DFT results

According to r²SCAN+rVV10, polar orthorhombic (Pca21) ZrO2 with Ca on 6.25% of the cation sites and compensating vacancies on 3.12% of the O sites (clamped to the polar phase's (001) plane at +2% biaxial strain, in its own lowest orientation, one quasi-random Zr30Ca2O62 cell) (remark: not checked against measurements) has a smallest of the three pseudocubic lattice parameters of 5.032 Å, an intermediate edge length of the pseudocubic cell of 5.193 Å and a pseudocubic long-axis length of 5.325 Å.
According to DFT (LDA), Ba-doped antipolar orthorhombic Pbca ZrO2 with 6.25% Ba on the cation sites and 3.12% charge-compensating O vacancies on the O sites (epitaxially strained to the (111) plane of the polar phase at -2% biaxial strain, in its own lowest-energy orientation, single Zr30Ba2O62 SQS) (remark: not checked against measurements) has a smallest of the three pseudocubic lattice parameters of 4.958 Å, an intermediate edge length of the pseudocubic cell of 5.070 Å and a pseudocubic long-axis length of 5.221 Å.
At the DFT-r2SCAN level, monoclinic Hf0.25Zr0.75O2 (P21/c) alloyed with Si at 3.12% of the metal sites (stress-free, Zr24Hf7SiO64 SQS supercell, one configuration) (remark: not checked against measurements) shows a smallest of the three pseudocubic lattice parameters of 5.161 Å, an intermediate edge length of the pseudocubic cell of 5.180 Å and a pseudocubic long-axis length of 5.350 Å.
According to DFT-r2SCAN, polar orthorhombic ZrO2 (space group 29) with a cation-site Ti fraction of 12.5% (epitaxially strained to the (111) plane of the polar phase at -2% biaxial strain, in its own lowest-energy orientation, single Zr28Ti4O64 SQS) (remark: not checked against measurements) has a smallest of the three pseudocubic lattice parameters of 5.001 Å, an intermediate edge length of the pseudocubic cell of 5.027 Å and a pseudocubic long-axis length of 5.232 Å.
According to DFT-r2SCAN, Gd-doped antipolar orthorhombic Pbca HfO2 with 6.25% Gd on the cation sites and 1.56% charge-compensating O vacancies on the O sites (epitaxially strained to the (001) plane of the polar phase at -3% biaxial strain, in its own lowest-energy orientation, single Hf30Gd2O63 SQS) (remark: not checked against measurements) has a smallest of the three pseudocubic lattice parameters of 4.898 Å, an intermediate edge length of the pseudocubic cell of 5.109 Å and a pseudocubic long-axis length of 5.304 Å.
At the DFT (LDA) level, Pbca-ZrO2 (antipolar orthorhombic polymorph) (epitaxially strained to the (101) plane of the polar phase at -1% biaxial strain, in its own lowest-energy orientation) (remark: not checked against measurements) shows a smallest of the three pseudocubic lattice parameters of 4.966 Å, an intermediate edge length of the pseudocubic cell of 5.020 Å and a pseudocubic long-axis length of 5.204 Å.
According to DFT-PBEsol, tetragonal (P42/nmc) Hf0.5Zr0.5O2 with Al on 6.25% of the cation sites and Cl on 3.12% of the anion sites (stress-free, one quasi-random Hf15Zr15Al2O62Cl2 cell) (remark: not checked against measurements) has a smallest of the three pseudocubic lattice parameters of 5.082 Å, an intermediate edge length of the pseudocubic cell of 5.086 Å and a pseudocubic long-axis length of 5.229 Å.
According to DFT-PBEsol, Al-doped antipolar orthorhombic Pbca HfO2 with 12.5% Al on the cation sites and 3.12% charge-compensating O vacancies on the O sites (epitaxially strained to the (001) plane of the polar phase at 0% biaxial strain, in its own lowest-energy orientation, single Hf28Al4O62 SQS) (remark: not checked against measurements) has a smallest of the three pseudocubic lattice parameters of 4.976 Å, an intermediate edge length of the pseudocubic cell of 4.985 Å and a pseudocubic long-axis length of 5.243 Å.